{"compound": "Au2IrSn4", "space_group": "C2/m, No. 12", "method": "r²SCAN", "elastic constant (C44) [GPa]": 40.2, "elastic constant (C55) [GPa]": 47.5, "elastic constant (C66) [GPa]": 36.7, "elastic constant (C15) [GPa]": -17.1, "elastic constant (C25) [GPa]": 7.8, "elastic constant (C35) [GPa]": 6.6}